## Sc4AsS2 in Cmcm, No. 63
r2SCAN meta-GGA results
mean net atomic charge of Sc from Bader analysis: 1.40 e
mean net atomic charge of As from Bader analysis: -2.03 e
mean net atomic charge of S from Bader analysis: -1.79 e

## TlZnI3 in P1, No. 1
r2SCAN+rVV10 results
mean net atomic charge of Tl from Bader analysis: 0.65 e
mean net atomic charge of Zn from Bader analysis: 0.80 e
mean net atomic charge of I from Bader analysis: -0.48 e

## Cm4Zr3TiO14 in R-3m, No. 166
r2SCAN meta-GGA results
mean net atomic charge of curium from Bader analysis: 2.15 e
mean net atomic charge of Zr from Bader analysis: 2.68 e
mean net atomic charge of Ti from Bader analysis: 2.39 e
mean net atomic charge of O from Bader analysis: -1.36 e

## Sc5Pt2Au in Pbam, No. 55
r2SCAN meta-GGA results
mean net atomic charge of Sc from Bader analysis: 1.53 e
mean net atomic charge of Pt from Bader analysis: -2.57 e
mean net atomic charge of Au from Bader analysis: -2.53 e

## Y10NiZn3 in P6_3/mmc, No. 194
r2SCAN meta-GGA results
mean net atomic charge of Ni from Bader analysis: -2.75 e
mean net atomic charge of Zn from Bader analysis: -1.99 e

## BaCu2Te2 in Pnma, No. 62
r2SCAN+rVV10 results
mean net atomic charge of Ba from Bader analysis: 1.36 e
mean net atomic charge of Cu from Bader analysis: 0.15 e
mean net atomic charge of Te from Bader analysis: -0.83 e

## Ir2ZnGa2 in P4/mbm, No. 127
r2SCAN meta-GGA results
mean net atomic charge of Ir from Bader analysis: -1.00 e
mean net atomic charge of Zn from Bader analysis: 0.52 e
mean net atomic charge of Ga from Bader analysis: 0.74 e

## Tb3Fe5O12 in Ia-3d
r2SCAN+U results
mean net atomic charge of Tb from Bader analysis: 2.23 e
mean net atomic charge of Fe from Bader analysis: 1.84 e
mean net atomic charge of O from Bader analysis: -1.33 e

## Ta2SeS3 in P-6m2, No. 187
r2SCAN+rVV10 results
mean net atomic charge of Ta from Bader analysis: 1.81 e
mean net atomic charge of Se from Bader analysis: -0.78 e
mean net atomic charge of S from Bader analysis: -0.94 e

## Ag2BeSnS4 in I-4, No. 82
r2SCAN meta-GGA results
mean net atomic charge of Ag from Bader analysis: 0.44 e
mean net atomic charge of Be from Bader analysis: 1.68 e
mean net atomic charge of Sn from Bader analysis: 1.59 e
mean net atomic charge of S from Bader analysis: -1.04 e

## V2Ni9Sn in P4/mmm, No. 123
r2SCAN meta-GGA results
mean net atomic charge of V from Bader analysis: 1.15 e
mean net atomic charge of Ni from Bader analysis: -0.31 e
mean net atomic charge of Sn from Bader analysis: 0.51 e

## Ca3ZnCoO6 in C2/c
r2SCAN+U results
mean net atomic charge of Ca from Bader analysis: 1.58 e
mean net atomic charge of Zn from Bader analysis: 1.28 e
mean net atomic charge of Co from Bader analysis: 1.61 e
mean net atomic charge of O from Bader analysis: -1.27 e

## KBiHgS3 in P2_1/m, No. 11
r2SCAN+rVV10 results
mean net atomic charge of K from Bader analysis: 0.84 e
mean net atomic charge of Bi from Bader analysis: 1.35 e
mean net atomic charge of Hg from Bader analysis: 0.47 e
mean net atomic charge of S from Bader analysis: -0.88 e

## ZnTiSb2O6 in Pm, No. 6
r2SCAN meta-GGA results
mean net atomic charge of Zn from Bader analysis: 1.38 e
mean net atomic charge of Ti from Bader analysis: 2.29 e
mean net atomic charge of Sb from Bader analysis: 1.96 e
mean net atomic charge of O from Bader analysis: -1.26 e

## TlLaCdBr6 in P-31c, No. 163
r2SCAN+rVV10 results
mean net atomic charge of Tl from Bader analysis: 0.73 e
mean net atomic charge of La from Bader analysis: 2.03 e
mean net atomic charge of Cd from Bader analysis: 1.10 e
mean net atomic charge of Br from Bader analysis: -0.64 e

## Ag2Zn7Al2 in C2/m, No. 12
r2SCAN meta-GGA results
mean net atomic charge of Ag from Bader analysis: -0.63 e
mean net atomic charge of Zn from Bader analysis: -0.10 e
mean net atomic charge of Al from Bader analysis: 0.97 e

## MnCoNi2 in P4/mmm
r2SCAN meta-GGA results
mean net atomic charge of Mn from Bader analysis: 0.62 e
mean net atomic charge of Co from Bader analysis: 0.03 e
mean net atomic charge of Ni from Bader analysis: -0.33 e

## La2Fe2Ge2C in C2/m, No. 12
r2SCAN meta-GGA results
mean net atomic charge of La from Bader analysis: 1.55 e
mean net atomic charge of Fe from Bader analysis: 0.19 e
mean net atomic charge of Ge from Bader analysis: -1.01 e
mean net atomic charge of C from Bader analysis: -1.47 e

## K3LaSc2Te6 in C2/m
r2SCAN+rVV10 results
mean net atomic charge of K from Bader analysis: 0.79 e
mean net atomic charge of La from Bader analysis: 1.74 e
mean net atomic charge of Sc from Bader analysis: 1.73 e
mean net atomic charge of Te from Bader analysis: -1.26 e

## YAg6Al4 in P-6m2, No. 187
r2SCAN meta-GGA results
mean net atomic charge of Y from Bader analysis: 1.69 e
mean net atomic charge of Ag from Bader analysis: -1.02 e
mean net atomic charge of Al from Bader analysis: 1.10 e

## Pt2Al in Pnma, No. 62
r2SCAN meta-GGA results
mean net atomic charge of Pt from Bader analysis: -1.11 e
mean net atomic charge of Al from Bader analysis: 2.22 e

## La3Pd4Zn4 in Immm, No. 71
r2SCAN meta-GGA results
mean net atomic charge of La from Bader analysis: 1.49 e
mean net atomic charge of Pd from Bader analysis: -1.09 e
mean net atomic charge of Zn from Bader analysis: -0.03 e

## Na3GaS3 in P21/c
r2SCAN meta-GGA results
mean net atomic charge of Na from Bader analysis: 0.86 e
mean net atomic charge of Ga from Bader analysis: 1.28 e
mean net atomic charge of S from Bader analysis: -1.29 e

## Cs2Na2P2Se6 in C2/m, No. 12
r2SCAN+rVV10 results
mean net atomic charge of Cs from Bader analysis: 0.79 e
mean net atomic charge of Na from Bader analysis: 0.84 e
mean net atomic charge of P from Bader analysis: 0.42 e
mean net atomic charge of Se from Bader analysis: -0.69 e